Calculated properties

[r2SCAN+D3(BJ)] Ga4AlNAs4 (space group I-4m2): orientationally averaged effective hole mass (harmonic average) = 0.156 mₑ
[GFN1-xTB (tight binding)] W3MoSe8 (space group Imm2): orientationally averaged effective hole mass (harmonic average) = 0.765 mₑ
[DFT-LDA] aluminum orthoarsenate (space group P3121) (remark: doubtful): orientationally averaged effective hole mass (harmonic average) = 3.805 mₑ
[DFT (PBEsol)] In2GaAlS6 (space group P-6m2): orientationally averaged effective hole mass (harmonic average) = 0.795 mₑ, Hill shear modulus = 30.09 GPa, polycrystalline Young's modulus (Hill) = 80.52 GPa, elastic constant C11 = 117.0 GPa, elastic constant C12 = 82.71 GPa
[RPBE] BaAl2ZrO6 (space group R32): orientationally averaged effective hole mass (harmonic average) = 1.112 mₑ
[LAK] Pb2HfZrO6 (space group P4/mmm) (remark: doubtful): orientationally averaged effective hole mass (harmonic average) = 1.702 mₑ
[DFT (PBEsol)] MgZnSi2O6 (space group R3): orientationally averaged effective hole mass (harmonic average) = 2.195 mₑ, Hill shear modulus = 101.0 GPa, polycrystalline Young's modulus (Hill) = 259.2 GPa, elastic constant C11 = 431.9 GPa, elastic constant C12 = 152.6 GPa
[PBE+D3(BJ)] BiSbSe2Cl2 (space group P21/m) (remark: doubtful): orientationally averaged effective hole mass (harmonic average) = 1.182 mₑ
[r2SCAN meta-GGA] Y2AlBN4 (space group Cm), P = 2.5 GPa: orientationally averaged effective hole mass (harmonic average) = 1.839 mₑ
[r2SCAN meta-GGA] InGa3Al2N6 (space group Cm): orientationally averaged effective hole mass (harmonic average) = 0.656 mₑ
[DFT-LDA] ScAlB2N4 (space group P3m1): orientationally averaged effective hole mass (harmonic average) = 0.750 mₑ
[r2SCAN meta-GGA] Sr2MgGe2O7 (space group P-421m), uniaxial [001] strain of +1%, laterally clamped (remark: doubtful): orientationally averaged effective hole mass (harmonic average) = 6.295 mₑ